First-principles data

Calculations on Sb_Si at the (211) twin boundary in C11b WSi2 (substitutional at a Si site 1.2 Å from the GB plane, one solute per 0.85 nm²) with r2SCAN (remark: not checked against measurements) yield a segregation energy relative to a substitutional site in bulk WSi2 (negative = favorable segregation) of -0.46 eV.
With r2SCAN, we obtain for B substituting for Si at the coincidence interface of tetragonal WSi2(110) with N-terminated TiN(111) (one solute atom per 0.71 nm², matched at 4:9 surface cells, rotated by 0.2°, TiN strained by 1.2% and 0.4%) (remark: not checked against measurements; an idealized interface, with no sites tried inside the TiN) an energy of the solute at its most stable segregation site minus that on a substitutional site in bulk WSi2 of -1.56 eV.